First-principles data

[rev-vdW-DF2 on r²SCAN+rVV10 geometries] SiN:H (Si-rich, amorphous, H content 13 at.%, model Si52N56H16), reaction Si-Si + HCl → Si-Cl + H-Si of one molecule with one Si-Si bond, at one 2.43 Å bond picked for a low transition state, with the attacked Si bonded to 3 N and 1 Si, and the leaving Si to 1 H, 2 N and 1 Si at angles of 106°, 110° and 117° to the bond (remark: not checked against measurements; the glass is a bond-switching model): energy of the pre-reaction complex relative to the gas-phase molecule and the bare glass = -0.43 eV